{"compound": "wurtzite gallium mononitride", "system": "iron substituting for gallium, neutral, 5 unpaired electrons", "method": "DFT-r2SCAN", "displacement of Fe from the lattice site [Å]": 0.00}
{"compound": "diamond cubic elemental silicon", "space_group": "Fd-3m", "system": "substitutional iron atom, charge -1, 1 unpaired electron", "method": "DFT-r2SCAN", "remark": "rough, as its electronic state depends on the k-points", "displacement of Fe from the lattice site [Å]": 0.08}
{"compound": "4H-SiC", "space_group": "P63mc", "system": "Fe on Si's site, 4H polytype, hexagonal (h) Si site, neutral", "method": "DFT-r2SCAN", "displacement of Fe from the lattice site [Å]": 0.01}
{"compound": "β-trisilicon tetranitride", "system": "iron substituting for silicon, charge -2, 4 unpaired electrons", "method": "DFT-r2SCAN", "displacement of Fe from the lattice site [Å]": 0.10}
{"compound": "zinc-blende GaAs", "space_group": "F-43m", "system": "Fe on Ga's site, neutral, 5 unpaired electrons", "method": "DFT-r2SCAN", "displacement of Fe from the lattice site [Å]": 0.01}